Computed values

With HSE06, we obtain for La4Y2O9 [R3] a calculated minimum direct band gap of 5.616 eV.